Computed values

HSE06 on r2SCAN geometries run on melt-quenched amorphous InGaZnO4 (quench rate 270 K/ps), O atom (bonded to 2 In, 1 Ga and 1 Zn at 1.91 to 2.30 Å), defect-free, quenched sample 1 (remark: such values missed their lab check; a learned potential made the glass) finished: quadrupole coupling C_Q of ¹⁷O = -2.55 MHz
transition-state theory on rev-vdW-DF2//r2SCAN+rVV10 run on a-SiO2 (4.1 OH/nm²), reaction [C2F3O2]* + Hf(NMe2)4 → NMe2* + [C2F3O2]Hf(NMe2)3 (Hf(NMe2)4 = tetrakis(dimethylamido)hafnium) at a full inhibitor layer of CF3COOH (bound by CF3COOH + OH* → C2O2F3* + H2O; 3.4 per nm²), 1.45 nm² cell, gas at 10 Pa (remark: not checked against measurements; a higher saddle may lie on the way; from a constrained structure, not a true saddle; one patch of a glass that a learned potential made; the slab has a lower form; with estimated vibrations) finished: Arrhenius activation energy of the reaction from the adsorbed state (250 °C) = 0.13 eV, log10 of the rate constant of the reaction from the adsorbed state in s⁻¹ (250 °C) = 11.9, log10 of the reaction probability per collision (250 °C) = -7.9